Crystal	Space group	System	experimental value	Theory	Remark	Result
CsNa2As	R-3m	-	-	mBEEF	-	hole eff. mass (directional harmonic avg.) 0.426 m_0
B5H9	I4mm	-	-	rev-vdW-DF2	doubtful	hole eff. mass (directional harmonic avg.) 2.198 m_0
C12H4N2Se2	P-1, No. 2	-	-	r2SCAN+rVV10	doubtful	hole eff. mass (directional harmonic avg.) 2.835 m_0
TiSn3S7Se	R3m	+2% uniaxial strain along [0001]	-	WC	-	hole eff. mass (directional harmonic avg.) 1.165 m_0
NiO	R-3m, No. 166	-	NiO (rocksalt, Fm-3m): hole mass = 6 m_e	PBEsol+SOC	doubtful	hole eff. mass (directional harmonic avg.) 0.911 m_0
C20H20S2	P-1, No. 2	at a pressure of 0.5 GPa	-	DFT (LDA)	doubtful	hole eff. mass (directional harmonic avg.) 3.330 m_0
CdUO4	R-3m, No. 166	+4.5% (0001) biaxial strain	-	PBEsol+D3(BJ)	-	hole eff. mass (directional harmonic avg.) 1.881 m_0; ΔE vs. the undeformed cell 28.86 meV atom⁻¹; mean in-plane stress σ∥ (positive = tensile) 7.714 GPa
HgZn2S2Te	I-4m2, No. 119	-	-	DFT-r2SCAN	-	hole eff. mass (directional harmonic avg.) 0.222 m_0
Cs3SbF6	R3, No. 146	cell parameters taken from Rb3SbF6	-	DFT-HSE06	doubtful	hole eff. mass (directional harmonic avg.) 4.039 m_0
Mg3CdF8	Cmmm	+1.5% biaxial strain in the (100) plane	-	DFT (LDA)	doubtful	hole eff. mass (directional harmonic avg.) 1.551 m_0
B6P3AsSb2	P3m1, No. 156	-	-	DFT-r2SCAN	-	hole eff. mass (directional harmonic avg.) 0.270 m_0; shear modulus (VRH average) 125.4 GPa; Young's modulus (Voigt–Reuss–Hill average) 287.8 GPa; elastic stiffness coefficient c11 309.5 GPa; elastic stiffness coefficient c12 51.76 GPa
GeTeF6	R-3, No. 148	at a pressure of 5 GPa	-	DFT (LDA)	-	hole eff. mass (directional harmonic avg.) 0.491 m_0
C24H16N2	P21/c, No. 14	-	-	r2SCAN+D3(BJ)	-	hole eff. mass (directional harmonic avg.) 3.304 m_0
Rb2LiCrI6	P-3m1	-	-	DFT-r2SCAN	-	hole eff. mass (directional harmonic avg.) 0.865 m_0; max. atomic spin moment ms 2.916 μ_B
LaSiNbO6	P-31c	-	-	DFT-r2SCAN	doubtful	hole eff. mass (directional harmonic avg.) 1.191 m_0
CI4	Cmc21	-	-	HSE06+D3	doubtful	hole eff. mass (directional harmonic avg.) 1.533 m_0
C2H5O3Re	P21/c, No. 14	at a pressure of 3 GPa	-	SG4	doubtful	hole eff. mass (directional harmonic avg.) 4.800 m_0
HfMg3Se2Br6	P21/c, No. 14	-	-	DFT-PBEsol	-	hole eff. mass (directional harmonic avg.) 1.156 m_0
C4H8N10O8	P-1, No. 2	at a pressure of 2 GPa	-	r2SCAN+D3(BJ)	doubtful	hole eff. mass (directional harmonic avg.) 4.175 m_0
wurtzite-kesterite ZnAg2SiS4	-	uniaxially strained by +0.5% along [001]	-	PBEsol+D3	-	hole eff. mass (directional harmonic avg.) 0.904 m_0
Al7P6Sb	Cm, No. 8	at a pressure of 2 GPa	-	DFT-PBEsol	-	hole eff. mass (directional harmonic avg.) 0.339 m_0
ScSeCl	Pmmn	-	-	optPBE-vdW	doubtful	hole eff. mass (directional harmonic avg.) 0.569 m_0
Ca5Se4Te	I4/m, No. 87	-	-	DFT (LDA)	-	hole eff. mass (directional harmonic avg.) 0.347 m_0
ZrBi2Ag2O4Se2	I4/mmm, No. 139	-0.75% (001) biaxial strain	-	DFT-r2SCAN	-	hole eff. mass (directional harmonic avg.) 0.573 m_0; median photon energy of the optical transitions 4.447 eV; ΔE vs. the undeformed cell 1.725 meV atom⁻¹; mean in-plane stress σ∥ (positive = tensile) -2.070 GPa